{"compound": "amorphous InGaZnO₄", "system": "Ga atom (bonded to 4 O; 2.91 Å from the defect) at interstitial H (charge -1; as H on metal; nearest metals Zn at 1.7 Å, In at 1.8 Å, Ga at 2.9 Å, Zn at 3.0 Å and In at 3.2 Å)", "method": "DFT (r2SCAN)", "remark": "not checked against measurements; a learned potential made the glass; usually not the lowest form at this charge; includes a lasting rearrangement of the glass; without the cell's charged background, about 0.2 eV higher per unit of positive charge; with the core hole its sign may differ", "initial-state Ga 1s binding-energy shift (relative to its element's mean in the defect-free film) [eV]": -0.02, "initial-state Ga 1s binding-energy shift (relative to the same atom without the defect) [eV]": -0.07}
{"compound": "the gas-phase dissociative ionization e⁻ + ICl → I + Cl⁺ + 2 e⁻", "method": "B2GP-PLYP-D3(BJ)//ωB97X-D3(BJ)", "remark": "not checked against measurements", "thermochemical threshold energy at 0 K [eV]": 14.85}